RPBE ΔSCF on r2SCAN+rVV10 geometries predicts that a C atom (in C14H17Ru; bonded to H, 2 C and Ru; one of 4 alike) of reacted Ru(EtCp)2 (split into C14H17Ru (on Ir) and H (on Ir)) on pristine iridium (111) substrate (coverage 0.98 × 10¹⁴ cm⁻²) (remark: not checked against measurements; other products may be lower; a charge-transfer final state, so the main line may lie higher) has a ΔEB(C 1s) after adding the work function Φ of the adsorbate-free surface, relative to C bound to H, 2 C and Ru in gaseous (EtCp)2Ru (1.43, 1.43 and 2.18 Å from its non-H neighbors) of 0.09 eV.

r2SCAN ΔSCF on r2SCAN+rVV10 geometries predicts that a C atom (in a molecule with no bond to the surface; bonded to H, 2 C and Ru; C-C 1.44 to 1.52 Å, C-Ru 2.16 Å; one of 4 alike) of intact adsorbed (benzene)(1,3-cyclohexadiene)ruthenium on α-cristobalite SiO₂ (101) with silanol number αOH = 4.9 nm⁻² (single silanols) (coverage 0.61 × 10¹⁴ cm⁻²) (remark: not checked against measurements) has a core-level C 1s binding-energy shift (relative to C bonded to H, 2 C and Ru in gaseous Ru(C6H6)(chd), 1.43, 1.52 and 2.16 Å from its heavy neighbours) of 0.24 eV, an initial-state part of the C 1s shift (relative to C bonded to H, 2 C and Ru in gaseous Ru(C6H6)(chd), 1.43, 1.52 and 2.16 Å from its heavy neighbours) of 0.85 eV and a final-state (screening) part of the C 1s shift (relative to C bonded to H, 2 C and Ru in gaseous Ru(C6H6)(chd), 1.43, 1.52 and 2.16 Å from its heavy neighbours) of -0.61 eV.

r2SCAN ΔSCF predicts that C on Si's site next to Ge on Si's site in β-Si3N4 in P63/m (charge 0, atom: C with 4 N at 1.50 to 1.56 Å, part of the defect) (remark: such values missed their lab check) has a C 1s BE shift referenced to the carbon-on-silicon defect with charge 0 of 0.01 eV, an initial-state term of ΔEB(C 1s) (reference: C on the Si site, defect charge 0) of -0.01 eV and a final-state contribution to the C 1s core-level shift relative to C on the Si site in charge state 0 of 0.02 eV.

RPBE ΔSCF on r2SCAN+rVV10 geometries gives a C atom (in C2H5S; bonded to 3 H and C) of the adsorbed product of the step EtSH → SEt* + H* (EtSH dissociates at a bond to H) on bare W(110) (coverage 0.88 per nm²) (remark: not checked against measurements; the product may have lower forms) a core-level C 1s binding-energy shift (relative to C bonded to 3 H and C in gaseous EtSH, after adding the adsorbate-free surface's work function) of -1.08 eV.

r2SCAN ΔSCF on r2SCAN+rVV10 geometries gives a C atom (in C6H18N3Si; bonded to 3 H and N; one of 6 alike) of reacted SiH(NMe2)3 (split into C6H18N3Si (on Ru) and H (on Ru)) on pristine RuAl (110) facet (coverage 1.00 × 10¹⁴ cm⁻²) (remark: not checked against measurements; other products may be lower; the hole is probably overscreened in this small cell; a charge-transfer final state, so the main line may lie higher) a C 1s core-electron binding energy shift (ΔCEBE) from C attached to 3 H and one N in gaseous (Me2N)3SiH, with the substrate's pre-adsorption work function φ added of -0.52 eV and a final-state (screening) part of the C 1s shift (relative to C bonded to 3 H and N in gaseous SiH(NMe2)3, after adding the adsorbate-free surface's work function) of -1.55 eV.

PBEsol ΔSCF on r2SCAN+rVV10 geometries gives a C atom (bonded to 3 H and S) of intact adsorbed MeSH on pristine molybdenum (110) substrate (coverage 0.89 × 10¹⁴ cm⁻²) (remark: not checked against measurements; at best metastable, as a reacted form is lower) a core-level C 1s binding-energy shift (relative to C bonded to 3 H and S in gaseous MeSH, after adding the adsorbate-free surface's work function) of -1.84 eV.

HSE06 ΔSCF on r2SCAN+rVV10 geometries predicts that a C atom (in C7H7O; bonded to 2 H, O and C) of reacted benzaldehyde (turned into C7H7O (with H from the slab, on Si)) on H-terminated Si(100)-(2×1) (one H per dimer atom) (coverage 0.85 × 10¹⁴ cm⁻²) (remark: not checked against measurements; other products may be lower) has a core-level C 1s binding-energy shift (relative to C bonded to H, O and C in gaseous benzaldehyde) of -2.22 eV.

PBEsol ΔSCF on r2SCAN+rVV10 geometries gives a C atom (bonded to 3 H, and to 3 Ru of the surface) of intact adsorbed CH3 on Ru(0001), with a quarter layer of O in hcp hollows (2×2) (coverage 0.99 per nm²) (remark: not checked against measurements) a shift in C 1s core ionisation energy (binding energy plus adsorbate-free surface work function) relative to carbon attached to 4 H in CH₄ gas of -1.52 eV.

HSE06 ΔSCF on r2SCAN+rVV10 geometries gives a C atom (bonded to 2 O, and to N of the surface) of intact adsorbed CO2 on pristine AlN (101̄0) facet (coverage 1.08 × 10¹⁴ cm⁻²) (remark: not checked against measurements; less sure, as electrons probably drifted into a level that the hole pulls down) a carbon 1s core-electron binding energy shift (ΔCEBE) from C bonded to 2 O in gaseous CO₂ of -3.45 eV.

HSE06 ΔSCF on r2SCAN+rVV10 geometries gives a C atom (in a molecule with no bond to the surface; bonded to 3 F and C) of intact adsorbed CF3COOH on amorphous Al₂O₃ with 7.2 OH groups/nm² (coverage 0.90 × 10¹⁴ cm⁻²) (remark: not checked against measurements; one small patch, and a learned potential made the glass; the surface is metastable, as it has a lower form; at best metastable, as a reacted form is lower) a C 1s core-level shift with respect to C bound to 3 F and another C in gaseous CF₃COOH of -1.13 eV.

HSE06 ΔSCF on r2SCAN+rVV10 geometries predicts that a C atom (bonded to H and 2 C; one of 5 alike) of intact adsorbed aniline on hydroxylated monoclinic HfO₂(1̄11) surface (2.3 terminal OH/nm², 2.3 bridging OH/nm²) (coverage 0.76 × 10¹⁴ cm⁻²) (remark: not checked against measurements) has a core-level C 1s binding-energy shift (relative to C bonded to H and 2 C in gaseous aniline, 1.39 and 1.40 Å from its heavy neighbours) of 0.03 eV.

PBEsol ΔSCF on r2SCAN+rVV10 geometries predicts that a C atom (in C6H18N3Zr; bonded to 3 H and N; one of 6 alike) of the adsorbed product of the step O-H* + Zr(NMe2)4 → O-Zr(NMe2)3* + HNMe2 on hydroxylated wurtzite ZnO(0001), with 5.6 bridging OH per nm² (coverage 0.92 per nm²) (remark: not checked against measurements; the slab has an unscreened polarization field; the product may have lower forms) has a C 1s binding energy shift with respect to C bound to 3 H and one N in gas-phase TDMAZr of -2.35 eV.